DFT results

low-cristobalite SiO2 (101) facet terminated by single silanols at 4.9/nm², O atom (in C12H21O5Ti; bonded to 2 O) of the adsorbed product of the step O-Ti(C5Me5)(OMe)2* + O3 → O-Ti(OMe)2(C5Me5O3)* (earlier: Ti(C5Me5)(OMe)3 binds at O-H and loses OMe as MeOH), areal coverage of 0.61 per square nanometer | r2SCAN ΔSCF on r2SCAN+rVV10 geometries (remark: its lab check passed, but had no case like this; the product may have lower forms) | initial-state contribution to the O 1s core-level shift relative to the substrate peak: 2.88 eV